With PBEsol on HSE06 geometries, we obtain for the mean line of the regular Si atoms inside the amorphous SiO2 in a stack of ZrO<sub>2</sub> (monoclinic, (001) orientation) on SiO<sub>2</sub> (amorphous) (remark: one small model of the interface; the frozen core made Si's shifts 12% too large in test molecules) a standard deviation over atoms of the initial-state Si 2p shift of 0.18 eV.
With PBEsol on HSE06 geometries, we obtain for the mean line of the regular Si atoms inside the Si in a stack of SiO2 on Si(001) under 1.5% biaxial tension (remark: one small model of the interface; the frozen core made Si's shifts 12% too large in test molecules) a standard deviation over atoms of the initial-state Si 2p shift of 0.08 eV.
Calculations on the mean line of the regular Si atoms inside the amorphous SiO2 in a stack of a-HfO<sub>2</sub>/a-SiO<sub>2</sub> stack (model 2) with PBEsol on HSE06 geometries (remark: one small model of the interface; the frozen core made Si's shifts 12% too large in test molecules) yield a standard deviation over atoms of the initial-state Si 2p shift of 0.17 eV.